## tetragonal Mg2Y6Ga3Si (I4mm, tetragonal), -2.4% biaxial strain in the (001) plane
HSE results
electronic density of states near the Fermi level (within about 0.4 eV): 0.475 states/eV per atom
strain energy per atom: 7.705 meV atom⁻¹
mean in-plane stress (negative in compression): -1.897 GPa

## rhombohedral ordered IrPTe0.75S0.25 (R3, rhombohedral), -3% biaxial strain in the (0001) plane
GGA-PBEsol results
strain energy per atom: 31.89 meV atom⁻¹
mean in-plane stress (negative in compression): -10.19 GPa

## post-perovskite CaRuO3
PBEsol+DMFT results
highest long-lived on-site d-electron moment in the paramagnetic (PM) phase: 1.545 Bohr magnetons
largest instantaneous d-electron local moment: 1.982 Bohr magnetons

## tetragonal KAuC2 (P42/mmc, tetragonal), -1.2% biaxial strain in the (001) plane
HISS results
calculated band-gap energy: 3.10 eV

## In5GaAl2O12 (P1), +3% biaxial strain in the (100) plane, other dimensions held
HSE results
calculated band-gap energy: 2.94 eV

## L12 Ni3Co (Pm-3m)
GGA-PBEsol results
mean atomic volume: 10.4 Å³ per atom

## orthorhombic Rb2InBi (Cmcm, orthorhombic), on the lattice of Rb2AuBi
HSE results
remark: without LO-TO splitting
ω_max(Γ): 134 cm-1

## TaCrC (P3m1), +1.5% biaxial strain in the (11-20) plane
r²SCAN results
εzz (z normal to the (11-20) plane): -0.775 %

## ZrScInAl (I4/mmm)
PET-MAD-S 1.6 (machine-learned potential) results
polycrystalline shear modulus in the Voigt-Reuss-Hill approximation: 46.05 GPa
Young's modulus (Voigt–Reuss–Hill average): 116.0 GPa
frequency of the highest optical mode at Γ in the computed cell: 307.4 cm-1
ΔE_mix vs. P4/mmm Zr2InAl and P4/mmm Sc2InAl: 22.80 meV atom⁻¹
Poisson's ratio (Voigt–Reuss–Hill average): 0.259
longitudinal acoustic velocity (polycrystalline average): 5.024 km/s

## trigonal CsLiTeBr6 (P312, trigonal)
PBEsol+D3 results
enthalpy of formation: -1.32 eV atom⁻¹

## orthorhombic TiMo2Al9 (Fmmm, orthorhombic)
HSE results
Debye temperature derived from elastic moduli: 646.6 K

## orthorhombic Na2CaCl4 (Cmmm, orthorhombic)
r²SCAN results
enthalpy of formation: -2.36 eV atom⁻¹

## MnFe2Co3 (P4/mmm), -2.4% biaxial strain in the (110) plane
MEAM (force field) results
lowest optical-branch frequency at the BZ center (negative for an imaginary mode): 141.4 cm-1

## Mg3Rh2PdIn3 (P-62m)
GGA-PBEsol results
lowest optical-branch frequency at the BZ center (negative for an imaginary mode): 80.84 cm-1
phonon-limited basal-plane resistivity at room temperature: 13.63 μΩ-cm
phonon-limited electrical resistivity ρc at room temperature: 26.61 μΩ-cm
dimensionless electron–phonon coupling λel-ph: 0.320
mean free path of electrons at room temperature: 9.472 nm

## Fe5Ni (P4/mmm)
PET-OMat-S (machine-learned potential) results
remark: not the ground state; without LO-TO splitting
ω_max(Γ): 308 cm-1

## As3AlN4 (R3m)
HSE results
mean atomic volume: 17.1 Å³ per atom

## trigonal Ba2MgAu (P3m1, trigonal)
SG4 results
calculated band-gap energy: 0.00 eV

## tetragonal ZrAu2Zn (P4/mmm, tetragonal)
LDA results
remark: doubtful: it includes the strain energy of another functional's geometry
enthalpy of formation: -0.46 eV atom⁻¹

## orthorhombic ordered PbSnS0.5Se1.5 (Pmm2, orthorhombic), +1.5% uniaxial strain along [010], other dimensions held
r2SCAN+SOC results
strain energy per atom: 2.206 meV atom⁻¹
longitudinal stress in uniaxial tension (+) or compression (−): 1.636 GPa

## trigonal CaMg2Bi2 (P-3m1, trigonal), at 0.5 GPa
GGA-PBEsol results
remark: without LO-TO splitting
ω_max(Γ): 236 cm-1

## tetragonal ordered Mg0.25Zn0.75O (I-42m, tetragonal)
GGA-PBEsol results
mean atomic volume: 11.8 Å³ per atom

## tetragonal BaLaMg2 (P4/mmm, tetragonal)
LDA results
electronic density of states near the Fermi level (within about 0.2 eV): 1.043 states/eV per atom
mean Fermi velocity ⟨vF⟩: 3.037 10⁵ m/s

## trigonal ordered TaW0.5Mo0.5Se4 (P3m1, trigonal)
r2SCAN+rVV10 results
mean atomic volume: 21.5 Å³ per atom

## tetragonal BaAgGe3 (I4mm, tetragonal)
rev-vdW-DF2 results
remark: without LO-TO splitting
ω_max(Γ): 179 cm-1

## monoclinic ordered Cs0.5K0.5InO (Cm, monoclinic)
r²SCAN results
remark: without LO-TO splitting
ω_max(Γ): 399 cm-1

## 2H-SiC (P63mc), +1.6% uniaxial strain along [1-100], other dimensions held
GGA-PBEsol results
strain energy per atom: 3.923 meV atom⁻¹
longitudinal stress in uniaxial tension (+) or compression (−): 7.820 GPa

## monoclinic Ru2Pt (C2/c, monoclinic)
HSE results
enthalpy of formation: 0.06 eV atom⁻¹

## tetragonal Ca2AgAl7 (P4mm, tetragonal)
PET-OMAD-S (machine-learned potential) results
enthalpy of formation: -0.24 eV atom⁻¹

## tetragonal Mg4IrMn (I422, tetragonal)
LAK results
electronic density of states near the Fermi level (within about 0.4 eV): 0.485 states/eV per atom
degree of spin polarisation around EF: -33.81 %
largest atomic spin magnetic moment: 4.047 Bohr magnetons

## tetragonal Y2O2Te (I4/mmm, tetragonal), at 2.5 GPa
GGA-PBEsol results
remark: doubtful
lattice thermal conductivity parallel to c (300 K): 3.748 W/m-K

## tetragonal LiBaGaBi2 (I-4m2, tetragonal)
GGA-PBEsol results
electronic density of states near the Fermi level (within about 0.2 eV): 0.177 states/eV per atom

## triclinic ordered ZnSn0.5Si0.5Sb0.5As1.5 (P1, triclinic)
BEEF-vdW results
enthalpy of formation: -0.12 eV atom⁻¹